Simulation summary

ordered Sc0.25Al0.75N (Cm), Sn on the N site
functional: r2SCAN, against HSE06's band edges
defect emission peak energy: 2.66 eV
classical capture barrier: 3.39 eV

fcc Pr, (100) surface
functional: r2SCAN
WF: 2.66 eV
experiment: Pr (P63/mmc): work function = 2.7 eV (value at 0 K)